According to r²SCAN, Mn2Pt3Sb3Ti (space group Cc, monoclinic) has a net magnetic moment of 1.00 μB per atom.
According to r²SCAN+rVV10, CF2Gd3N (space group P-3m1, trigonal) has a net magnetic moment of 3.00 μB per atom.
At the r²SCAN level, AlCoNiSi2 (space group P3m1, trigonal) shows a net magnetic moment of 0.00 μB per atom.
According to vdW-DF-cx, BN (space group Fmm2, orthorhombic) has a net magnetic moment of 0.00 μB per atom.
According to r²SCAN, BaClLuO2 (space group Pnma, orthorhombic) has a net magnetic moment of 0.00 μB per atom.
According to r²SCAN, CoS2V (space group P3m1, trigonal) has a net magnetic moment of 0.00 μB per atom.
At the r²SCAN+rVV10 level, BaZnGe2Se6 (space group P1) shows a net magnetic moment of 0.00 μB per atom.
According to r²SCAN+rVV10, Au3Te4Tl4 (space group P2/m, monoclinic) has a net magnetic moment of 0.00 μB per atom.
At the r²SCAN level, EuIr5 (space group P6/mmm, hexagonal) shows a net magnetic moment of 0.91 μB per atom.
At the r²SCAN level, AcAg3O6Y2 (space group P63/mcm, hexagonal) shows a net magnetic moment of 0.00 μB per atom.
According to r²SCAN+rVV10, ThSeS (space group P-62m) has a net magnetic moment of 0.00 μB per atom.
According to r²SCAN, Co2NiPd (space group I-4, tetragonal) has a net magnetic moment of 1.23 μB per atom.